DFT results

Compound & Symmetry & System & Method & Remark & Surface energy γ [J/m²] \\
\hline
Hf4Rh4Hg3 & I4mm & (001) surface & r2SCAN+rVV10 & - & 0.76 \\
Cu3Au-type Cu3Pd & - & (100) face & GGA-PBE & - & 1.51 \\
rock-salt scandium arsenide & - & (100) face & GGA-PBE & - & 0.65 \\
Heusler Pd2ZrAl & Fm-3m & (111) surface & r²SCAN & - & 1.68 \\
ZrAsS & No. 71 & (011) face & r²SCAN & - & 0.59 \\
HgCr2O7 & C2 & (110) surface, no spin & r2SCAN+rVV10 & may be polar & 0.48 \\
thorium(IV) nitride & No. 166 & (01-15) face & r2SCAN+rVV10 & - & 1.23 \\
Ba3SiO & Pnma & (121) surface & r2SCAN+rVV10 & perhaps lowered by a distortion & 0.60 \\
YPd & Pm-3m & (111) surface & GGA-PBE & - & 1.13 \\
half-Heusler CuMgSb & - & (100) face & r²SCAN & - & 0.89 \\
marcasite-type RuSb2 & Pnnm & (001) surface & GGA-PBE & - & 1.15 \\
Pd4P & P-421c & (110) surface & r²SCAN & - & 1.40 \\
LiAsF6 & R-3 & (11-26) surface & r2SCAN+rVV10 & - & 0.33 \\
hafnium disulfide & No. 194 & (0001) face & r2SCAN+rVV10 & - & 0.14 \\
InBaGeH & No. 164 & (10-11) face & r2SCAN+rVV10 & perhaps lowered by a distortion & 0.91 \\
Au2Nb & No. 191 & (11-22) face & r²SCAN & - & 1.73 \\
NiLi2O3 & No. 12 & (11-1) face, no spin & r²SCAN & - & 1.57 \\
CeZr3 & Pm-3m & (221) surface & GGA-PBE & perhaps lowered by a distortion & 1.34 \\
NbSiAs & No. 129 & (001) face & r2SCAN+rVV10 & - & 1.19 \\
Cu3Mg4Sb4 & No. 215 & (110) face & r²SCAN & - & 0.78 \\
cubic perovskite lithium barium fluoride & - & (211) face & r2SCAN+rVV10 & - & 0.89 \\
CuNbMoS4 & Pmm2 & (101) surface, another cut & r²SCAN & may be polar & 1.37 \\
TiCoTe & No. 216 & (110) face, no spin & r2SCAN+rVV10 & - & 0.87 \\
RhNiP & No. 129 & (111) face, no spin & r2SCAN+rVV10 & - & 1.93 \\